Computed values

ordered Hf0.5Zr0.5O2 in Pc, monoclinic, pair made of an aluminum-for-zirconium substitution and an aluminum-for-zirconium substitution, polar orthorhombic phase, Hf and Zr in alternate (001) planes, charge -1, spin 1/2, about C1 symmetry
functional: DD-PBE0 on HSE06 geometries
remark: this charge is never the stable one
net spin on all the Al atoms: -0.01 electrons
net spin on all the Hf atoms: -0.01 electrons
net spin on all the O atoms: 1.02 electrons
net spin on all the Zr atoms: 0.00 electrons

formation of [AlH2]⁻ together with rearranged [NiPr2]⁺ by electron impact on AlH2(NiPr2)(g)
functional: CCSD(T)//ωB97X-D3(BJ)
remark: not checked against measurements
thermochemical threshold energy at 0 K: 7.60 eV

Mo(CH2CHCH2)4 + SiH3N(CH3)2 → Mo(CH2CHCH2)3(N(CH3)2) + SiH3CH2CHCH2 ligand-transfer reaction in the gas phase
functional: PW6B95-D3(BJ)//ωB97X-D3(BJ)
remark: not checked against measurements
reaction enthalpy at 298 K: 85.6 kJ/mol

reaction Ni(tmeda)(C2H5)Cl* + H* → Ni(tmeda)Cl* + C2H6* on Al-terminated NiAl(100), tmeda: tetramethylethylenediamine
functional: optB88-vdW//rev-vdW-DF2
remark: this method puts whole depositions too far uphill; a bond is so stretched that an adsorbate may be little more than its pieces; a pose with a barely broken bond is lower
reaction energy (each species adsorbed separately): -1.89 eV

Sb-substituted TiO2 (rutile phase, 4 Sb replacing Ti, 1 Ti vacancy, 16 f.u. cell), lowest arrangement found, stress-free, space group C2/m, the ideal rutile cell's axes a ≤ b
functional: r²SCAN+rVV10
remark: this method missed its lab check; the rutile cell can't hold a distortion that may lower it; undoped rutile TiO2 comes out much too soft
soft-mode frequency along a: 66 cm-1
soft-mode frequency along b: 66 cm-1
soft-mode frequency along c: 120 cm-1
soft-mode share of the ionic permittivity along a: 0.52
soft-mode share of the ionic permittivity along b: 0.48
soft-mode share of the ionic permittivity along c: 0.21

interstitial H defect in the near-interface region of an amorphous HfO2/monolayer WSe2 stack, 0.3 Å into the monolayer WSe2 from interface 1, bonded to 1 O at charge +1, bonded to 1 Hf at charge -1
functional: HSE06+D3(BJ)
remark: one site in one model; one charge is only metastable; this method missed its lab check; includes rebonding
mass-weighted displacement ΔQ between the charge states (+1/0): 9.1 amu^½ Å

wurtzite AlN in P63mc, Sc on Al's site next to Ti on Al's site, charge -1, spin 1, about Cs symmetry, nucleus: Sc with 4 N at 2.05 to 2.09 Å, part of the defect, 2.85 Å from the atom with the most spin
functional: r²SCAN on HSE06 geometries
remark: transition-metal guests' couplings missed their lab check; the orbital term is left out, and may be large
isotropic ⁴⁵Sc hyperfine coupling a: -1.62 MHz
axial ⁴⁵Sc hyperfine coupling b (A∥ = a + 2b): 4.63 MHz

borosilicate glass with an atomic ratio B:Si = 4:15 (modeled as Si30B8O72), one H2O molecule, at one cell's lowest site, centred 2.08 Å from the nearest atom of the undisturbed glass, closest contact O to B 1.71 Å
functional: r²SCAN on r²SCAN+rVV10 geometries
remark: not checked against measurements; the glass is a bond-switching model
solution energy (from the free gas, negative if bound): -0.39 eV

ZnSe, selenium vacancy, net spin 0 μB at charge +2 and 1 μB at charge +1
functional: r2SCAN meta-GGA
remark: one charge is never the lowest (negative U); this method missed its lab check
transition level above valence band (+2/+1): 1.51 eV
transition level below conduction band (+2/+1): 0.37 eV

amorphous indium gallium zinc oxide with an atomic ratio of In:Ga:Zn = 3:2:1, In atom (bonded to 5 O and 1 H; to 5 O without the defect; 2.15 Å from the defect) at an O vacancy holding one H (charge -1; as H on metal; the missing O was bonded to 1 In and 2 Ga; nearest metals Ga at 1.8 Å, In at 2.4 Å, Ga at 2.8 Å, In at 3.4 Å and Ga at 3.5 Å)
functional: r2SCAN meta-GGA
remark: not checked against measurements; a learned potential made the glass; it may ionize in a larger cell; metals trap two of the electrons, and in HSE06 such forms are almost never as stable as charge +1; without the cell's charged background, about 0.2 eV higher per unit of positive charge; with the core hole its sign may differ
initial-state In 1s binding-energy shift (relative to its element's mean in the defect-free film): 0.52 eV
initial-state In 1s binding-energy shift (relative to the same atom without the defect): 0.34 eV

GaN, pair made of a germanium-for-gallium substitution and a manganese-for-gallium substitution, net spin 4 μB at charge +1 and 5 μB at charge 0
functional: r2SCAN meta-GGA
remark: from an extrapolated curve; such barriers missed their lab check, and real ones can be far lower
classical capture barrier from the configuration-coordinate curves (hole capture at charge 0): 0.10 eV

H/Si(111) (initially one H atop each surface Si) with 2.6 × 10¹⁴ cm⁻² of the H replaced by I, recoil ejection of SiI from the surface, kick along the outward normal to the group SiI as a whole, which has 3 Si-Si bonds to the surface and whose Si lies 2.48 Å below the highest atom, 1.15 nm² cell at 0 K, one trajectory after a recoil of 29.13 eV, the departing fragment being the kicked atoms with any ligands that hung on them, less any that have broken away
functional: r²SCAN molecular dynamics
force pulling the departing fragment back (at 65.32 fs): 1.75 eV/Å